Computed values

| Formula | Case | Functional | Remark | Electronic energy of the doublet relative to the quartet [eV] |
|---|---|---|---|---|
| gaseous Cr(CO)4(CNMe)⁺ | quartet, cation of: tetracarbonyl(methyl isocyanide)chromium | B2GP-PLYP-D3(BJ)//ωB97X-D3(BJ) | a ground state's spin is unsure; spin-contaminated | -0.39 |